Q: What does TPSS give for RuOsTe2Se2 (space group C2) (remark: doubtful: it includes the strain energy of another functional's geometry)?
A: The energy of mixing from OsTeSe and RuTeSe in the P2/m structure is -0.771 meV/atom.